Pd5Pt4Au (space group P4/mmm)
functional: r2SCAN meta-GGA
imaginary part of the interband dielectric function at 3 eV: 11
imaginary part of the interband dielectric function at 5 eV: 4.3

NiMo6Se8 (space group P1)
functional: r2SCAN meta-GGA
shortest Ni–Se bond length: 2.30 Å
shortest Mo–Se bond length: 2.52 Å
shortest Ni–Mo bond length: 2.53 Å

Rh4Sc3Si4 (space group Immm, #71)
functional: r2SCAN meta-GGA
bulk modulus: 171 GPa

Ge3SSe2 (space group C2/m, #12)
functional: r2SCAN meta-GGA
D(EF): 0.002 per eV per atom

Fr2TlFeF6 (space group Fm-3m)
functional: r²SCAN+U
V/N: 20.1 Å3/atom

C14H8Cl2FeN5S2 (space group P-1, #2)
functional: r²SCAN+rVV10
V/N: 12.8 Å3/atom

CaGeO12S3 (space group R3c, #161)
functional: r2SCAN meta-GGA
shear modulus of elasticity: 32.5 GPa
Young's modulus E: 84.6 GPa
negative ratio of transverse to axial strain: 0.30
theoretical density: 2.92 g/cc
B: 71.4 GPa
universal anisotropy: 2.1

NiAs-type ScTe
functional: r²SCAN+rVV10
elastic constant C11: 101 GPa
elastic constant C12: 37.0 GPa
elastic constant C13: 63.1 GPa
elastic constant C33: 116 GPa
elastic constant C44: 66.0 GPa